Calculations on sulfur at the fluorine position in rhombohedral dysprosium oxyfluoride (in the growth environment that most promotes this defect) with r2SCAN with HSE06 band edges (remark: further charges may be stable) yield a formation energy with Fermi level in mid gap of 2.75 eV.
Calculations on Li on Ca's site in Ca2PdO4 (Pbam) with r2SCAN with HSE06 band edges (remark: further charges may be stable) yield a unpaired electrons (charge 0) of 1 and a unpaired electrons (charge -1) of 0.00.
Calculations on a scandium–yttrium defect pair (Sc_Hf–Y_Hf) in hafnia (Pca2₁) with HSE06 hybrid DFT (remark: shallow levels aren't counted) yield a lowest stable charge of -2 e.
Calculations on lanthanum at the zirconium position in monoclinic zirconium dioxide (P2₁/c) with HSE06 hybrid DFT (remark: the host may rearrange around La_Zr(+1)) yield a transition level above valence band (+1/0) of 0.36 eV and a transition level below conduction band (+1/0) of 4.85 eV.
Calculations on the (010) surface of La2CuO4 (Cmce) (ending in O over La) with r2SCAN meta-GGA yield a tensile surface stress averaged over directions of 1.8 N/m.
Calculations on the (101) surface plane of cristobalite-type germania (P4₁2₁2) (O termination above O and Ge, from the bulk band edges) with r2SCAN meta-GGA yield an ionization energy of 8.73 eV.
Calculations on a magnesium-on-tin antisite in MgHgSn₂As₄ (I4̄) (Wyckoff 2d, x = 0, y = 0.5, z = 0.75, most favourable chemical potentials for this defect) with r2SCAN+rVV10 with HSE06 band edges (remark: further charges may be stable) yield a formation energy with Fermi level at valence band top (charge 0) of 1.87 eV and a formation energy with Fermi level at valence band top (charge -2) of 2.25 eV.
With r2SCAN meta-GGA, we obtain for the (001) surface of PrRu2P2 (I4/mmm) (ending in P over 2 Ru) a work function of 5.01 eV.
With r2SCAN with HSE06 band edges, we obtain for Mg on La's site in La2Ag2O2TeSe (P4mm) (site 1b at 0.5 0.5 0.6, in the growth that favours it most) a formation energy with Fermi level at valence band top (charge 0) of 1.85 eV and a formation energy with Fermi level at valence band top (charge -1) of 1.88 eV.
Calculations on the (013) surface plane of SrAu₂P₄ (Fddd) (P termination above P and SrAu₂, from the bulk band edges) with r2SCAN meta-GGA yield an electron affinity of 4.13 eV.
With DD-RSH-CAM, we obtain for a selenium-site vacancy in Ba₂AlSbSe₅ (Cmc2₁) (Wyck. 4a, frac. coords. 0 0.29 0.01) (remark: further charges may be stable) a transition level above valence band (+2/0) of 1.42 eV and a transition level below conduction band (+2/0) of 0.74 eV.
Calculations on praseodymium at the tin position in BeSnP₂ (I4̄2d) with r2SCAN with HSE06 band edges (remark: further charges may be stable) yield a zero phonon line (electron capture at charge 0) of 1.34 eV, a relaxation energy (electron capture at charge 0) of 0.31 eV, a mean phonon energy (electron capture at charge 0) of 29 meV, a lower bound on the Huang Rhys factor (electron capture at charge 0) of 10.8, a classical barrier to nonradiative capture (electron capture at charge 0) of 0.85 eV and an emission peak if radiative (electron capture at charge 0) of 1.03 eV.
Calculations on V3AlC2 (P63/mmc) with r2SCAN meta-GGA yield a formation energy of -0.61 eV/atom.
With r2SCAN+rVV10 with HSE06 band edges, we obtain for Hf on W's site in 2H-WS2 (P63/mmc) a zero phonon line (hole capture at charge -2) of 0.82 eV, a relaxation energy (hole capture at charge -2) of 0.01 eV, an emission peak if radiative (hole capture at charge -2) of 0.81 eV and an emission width at 300 K (hole capture at charge -2) of 0.06 eV.
Calculations on the (010) surface of NbW5 (Cmmm) (ending in 2 W over 2 W) with r2SCAN meta-GGA yield a work function of 4.08 eV.
Calculations on the (0001) surface of Bi2GeSe4 (R-3m) (ending in Se over Bi, from the bulk band edges) with r2SCAN+rVV10 yield an ionization energy of 5.57 eV.
With r2SCAN with HSE06 band edges, we obtain for Y on La's site in La3YO6 (R-3) a transition level above valence band (+1/0) of 0.65 eV, a transition level below conduction band (+1/0) of 4.73 eV, a transition level above valence band (0/-1) of 5.13 eV and a transition level below conduction band (0/-1) of 0.26 eV.
Calculations on Te on Zn's site in ZnTe (F-43m) with HSE06 hybrid DFT yield a transition level above valence band (+2/+1) of 0.15 eV, a transition level below conduction band (+2/+1) of 2.17 eV, a transition level above valence band (+1/0) of 0.62 eV, a transition level below conduction band (+1/0) of 1.70 eV, a transition level above valence band (0/-1) of 1.33 eV and a transition level below conduction band (0/-1) of 0.99 eV.
With r2SCAN with HSE06 band edges, we obtain for a lanthanum-on-thulium antisite in orthorhombic perovskite LaTmO₃ (remark: further charges may be stable; 4f levels left out) a transition level above valence band (-3/-4) of 5.82 eV and a transition level below conduction band (-3/-4) of 0.63 eV.
With HSE06 hybrid DFT, we obtain for an arsenic-on-gallium antisite in α-quartz-type gallium orthoarsenate (remark: further charges may be stable) a transition level above valence band (+2/0) of 2.75 eV and a transition level below conduction band (+2/0) of 2.66 eV.
Calculations on a sulfur-site vacancy in La₃BeAlS₇ (P6₃) (Wyck. 6c, x/a = 0.11, y/b = 0.59, z/c = 0.28) with r2SCAN with HSE06 band edges (remark: further charges may be stable) yield an emission width at 300 K (hole capture at charge +1) of 0.45 eV.
With r2SCAN+rVV10, we obtain for AgMg₃Cl₈ (C2/m) a formation energy of -1.80 eV/atom.
With r2SCAN meta-GGA, we obtain for the (001) surface plane of ZnPt₃O₆ (Cmmm) (a half layer of Pt₂O₂ termination above ZnPtO₄) a work function of 6.42 eV.
With r2SCAN meta-GGA, we obtain for a neutral magnesium-site vacancy in La₆Mg₂₃P (Fm3̄m) (Wyckoff 4a, (x, y, z) = (0, 0, 0), Mg-rich chemical potentials) a formation energy of 0.95 eV.
With r2SCAN with HSE06 band edges, we obtain for lanthanum at the barium position in BaTi₂F₁₀ (C2/c) (remark: further charges may be stable; Its formation energy is below zero at every Fermi level, so either the crystal takes up this defect in bulk, or a competing phase that would limit it isn't listed) a transition level above valence band (+1/0) of 4.49 eV and a transition level below conduction band (+1/0) of 1.71 eV.
With HSE06 hybrid DFT, we obtain for CuS₂Br (P2₁/c) a calculated layer band gap of 1.90 eV.
With HSE06 hybrid DFT, we obtain for an arsenic–beryllium defect pair (As_N–Be_Ga) in wurtzite gallium(III) nitride (P6₃mc) (remark: As_N–Be_Ga(+4) can rearrange into a lower defect; As_N–Be_Ga(+4) has rearranged away from the named sites; As_N–Be_Ga(+4) may not be converged; As_N–Be_Ga can rearrange into a lower defect) a binding energy (positive if they attract) (Fermi level at the valence band's top) of 2.62 eV.
With r2SCAN meta-GGA, we obtain for the (100) surface plane of MnGa₄ (Im3̄m) (4 Ga termination above Mn and, on the other side, Mn termination above 4 Ga) a mean surface energy of 1.30 J/m² and a mean tensile surface stress averaged over directions of 0.2 N/m.
Calculations on silver interstitial migration in rutile titania (q=+1) with RPA+ on HSE06's orbitals (remark: this method missed its lab check) yield a migration barrier (along [0 0 1]) of 0.45 eV.
With r2SCAN meta-GGA, we obtain for the (101̄) surface plane of Rb₂PaF₇ (C2/c) (F termination above Rb) a surface energy of 0.23 J/m2.
Calculations on the (103) surface plane of MgAl₂ (I4₁/amd) (MgAl₂ termination above MgAl₂, pattern: 1 of 2 that end so) with r2SCAN meta-GGA yield a surface energy of 0.97 J/m2.
With r2SCAN with HSE06 band edges, we obtain for a hafnium-site vacancy in Sr₇Hf(BO₃)₆ (R3̄) (in the growth environment that most promotes this defect) (remark: further charges may be stable) a formation energy with Fermi level at valence band top (charge -2) of 9.34 eV, a formation energy with Fermi level at valence band top (charge -3) of 10.26 eV and a formation energy with Fermi level at valence band top (charge -4) of 13.20 eV.